Computed values

| Crystal | Case | Functional | Remark | Reaction entropy change ΔS at 298 K and a pressure of 1 bar [J/(mol K)] | Zero-point vibrational energy contribution to the heat of reaction [kJ mol⁻¹] |
|---|---|---|---|---|---|
| gas-phase oxidative addition Rh(hfac)(CO) + SiH4 → RhH(SiH3)(hfac)(CO) | hfac: hexafluoroacetylacetonate | ωB97X-D3(BJ) | - | -146.7 | 8.9 |
| the gas-phase oxidative addition Ir(acac)(CO)2 + CH3CH2I → Ir(C2H5)(acac)I(CO)2 | acac: acetylacetonate | ωB97X-D3(BJ) | the path may end in a higher isomer of the product | -183.4 | 3.9 |
| gas-phase oxidative addition Ir(EtCp) + CH3OH → IrH(CH3O)(EtCp) | - | ωB97X-D3(BJ) | - | -186.4 | 2.7 |
| gas-phase insertion reaction of SiH2 with SiH3CH3 giving CH3SiH2SiH3 | - | ωB97X-D3(BJ) | - | -137.3 | 14.8 |
| gas-phase abstraction Ru(cymene)(tmm) + OH → Ru(cyclo[C(CH(CH3)2)CHCHC(CH2)CHCH])(tmm) + H2O | cymene: p-cymene, tmm: trimethylenemethane | ωB97X-D3(BJ) | - | 1.1 | -1.6 |
| gas-phase reaction Si(CH3)3(N(CH3)2) + Si(OCH3)(OSiH3)3 → Si(CH3)3(OCH3) + Si(OSiH3)3(N(CH3)2) | second reactant: a molecular model of a methoxy group; surface modeled: silica | ωB97X-D3(BJ) | - | -5.7 | 0.3 |
| gas-phase reaction WCl5 + Si(NH2)(OSiH3)3 → W(NH2)Cl4 + SiCl(OSiH3)3 | second reactant: a molecular model of an amino group on oxide; surface modeled: silicon oxynitride | ωB97X-D3(BJ) | - | 6.9 | 2.7 |
| gas-phase reaction HfCpCl3 + SiF(OSiH3)3 → HfCpCl2F + SiCl(OSiH3)3 | second reactant: a molecular model of a fluoride; surface modeled: silica | ωB97X-D3(BJ) | - | 15.8 | -2.4 |
| gas-phase reaction MoOF4 + C6H5OH → Mo(OC6H5)(OH)F4 | second reactant: a molecular model of a phenolic hydroxyl; surface modeled: an oxidised carbon mask, or a resist | ωB97X-D3(BJ) | - | -164.2 | 2.5 |
| gas-phase reaction HfI4 + Si(NH2)4 → Hf(NH2)I3 + SiI(NH2)3 | second reactant: a molecular model of an amino group; surface modeled: silicon nitride | ωB97X-D3(BJ) | the pair has a much lower bound form, so the molecule may stay on the site instead | 72.9 | -6.6 |
| gas-phase ligand exchange between CuCl and Zn(C2H5)2 to form Cu(C2H5) and Zn(C2H5)Cl | - | ωB97X-D3(BJ) | - | 7.0 | 0.9 |
| gas-phase ligand exchange between MoO2Cl2 and Al(CH3)3 to form MoO2(CH3)Cl and Al(CH3)2Cl | - | ωB97X-D3(BJ) | - | 11.1 | 1.9 |
| MoO2I2 + SiH4 → MoH(O)(SiH3O)I2 (addition, gas phase) | - | ωB97X-D3(BJ) | - | -130.6 | 9.0 |
| the gas-phase reaction Ru(EtCp)(dmpd) + SiH(NH2)3 → RuH(dmpd) + Si(NH2)3(cyclo[C(CH2CH3)CHCHCHCH]) | second reactant: a molecular model of a hydride on nitride; surface modeled: silicon nitride; dmpd: 2,4-dimethylpentadienyl | ωB97X-D3(BJ) | - | 33.1 | -9.4 |
| protonolysis reaction SiH2Cl2(g) + HN(CH3)2(g) → SiHCl2N(CH3)2(g) + H2(g) | - | ωB97X-D3(BJ) | - | -38.0 | -19.7 |
| gas-phase ligand exchange between Nb(CH3)3Cl2 and AlH3 to form NbH(CH3)2Cl2 and AlH2(CH3) | - | ωB97X-D3(BJ) | - | 32.4 | 3.3 |
| the gas-phase reaction Hf(CH3O)(MeCp)2(CH3) + cyclo[OSiH2OSiH2] → Hf(OSiH2OSiH2OCH3)(MeCp)2(CH3) | second reactant: a molecular model of a siloxane ring of two Si; surface modeled: silica | ωB97X-D3(BJ) | - | -164.0 | 6.3 |
| the gas-phase insertion ScCl3 + SiH2 → Sc(SiH2Cl)Cl2 | - | ωB97X-D3(BJ) | the bond is only partly broken in the product | -147.8 | 14.6 |
| gas-phase abstraction Si(CH3)3(N(CH3)2) + OH → Si(CH3)3(N(CH2)(CH3)) + H2O | - | ωB97X-D3(BJ) | - | 15.4 | -2.4 |
| the gas-phase insertion MoOF4 + SiCl2 → MoO(SiCl2F)F3 | - | ωB97X-D3(BJ) | - | -153.4 | 5.8 |
| silyl-transfer reaction TiI4 + SiH2Cl2 → Ti(SiHCl2)I3 + HI in the gas phase | - | ωB97X-D3(BJ) | - | -0.1 | -8.0 |
| homogeneous gas reaction SiH(CH3)3 + O → Si(CH3)3 + OH (abstraction by O) | - | ωB97X-D3(BJ) | - | 28.4 | -2.2 |
| the gas-phase protolysis SiH(CH3)3 + N2H4 → Si(CH3)3(NHNH2) + H2 | - | ωB97X-D3(BJ) | - | -28.1 | -21.4 |
| the gas-phase ligand exchange Ir(acac)(CO)2 + AlH(CH3)2 → IrH(CO)2 + Al(acac)(CH3)2 | acac: acetylacetonate | ωB97X-D3(BJ) | - | 14.4 | 1.8 |
| gas-phase reaction Ru(chd)(CO)2 + cyclo[NHSiH2NHSiH2] → RuH(cyclo[NSiH2NHSiH2])(chd)(CO)2 | second reactant: a molecular model of a silazane ring of two Si; surface modeled: silicon nitride; chd: 1,3-cyclohexadiene | ωB97X-D3(BJ) | the pair has a much lower bound form, so the molecule may stay on the site instead; a structure keeps a stray imaginary mode; the path may end in a higher isomer of the product | -172.0 | -3.3 |
| gas-phase ligand exchange between In(CH3)3 and SiH2Cl2 to form InH(CH3)2 and SiHCl2CH3 | - | ωB97X-D3(BJ) | - | -7.5 | -1.1 |
| the gas-phase ligand exchange SiCl(CH3)3 + Si2H6 → SiHCl(CH3)2 + CH3SiH2SiH3 | - | ωB97X-D3(BJ) | - | 25.5 | 2.4 |
| the gas-phase reaction CH3C(O)OH + cyclo[OSiH2OSiH2OSiH2] → CH3C(O)OSiH2OSiH2OSiH2OH | second reactant: a molecular model of a siloxane ring of three Si; surface modeled: silica | ωB97X-D3(BJ) | - | -145.3 | 2.7 |
| gas-phase ligand exchange between TiCl4 and AlH3 to form TiHCl3 and AlH2Cl | - | ωB97X-D3(BJ) | - | 30.4 | 2.4 |
| gas-phase ligand exchange between RhF6 and Si2H6 to form RhHF5 and SiH3SiH2F | - | ωB97X-D3(BJ) | a species has a lower, rearranged form | 58.0 | -0.6 |
| gas-phase ligand exchange between GeCl4 and SiH2I2 to form GeCl3I and SiH2ClI | - | ωB97X-D3(BJ) | - | 17.5 | 0.4 |
| gas-phase insertion reaction of SiCl2 with GeH4 giving GeH3SiHCl2 | - | ωB97X-D3(BJ) | - | -135.5 | 9.2 |